## AuNa₂KO₂ (space group Pnnm, no. 58), V_K×, pure-element reservoirs, 24-atom supercell
RPBE results
remark: doubtful: it includes the strain energy of another functional's geometry
defect formation energy: 2.08 eV

## SiGe5N8 (space group Pm), neutral Ge interstitial, 28-atom cell, from the pure elements
MACE-MPA-0 (machine-learned potential) results
defect formation energy: 3.30 eV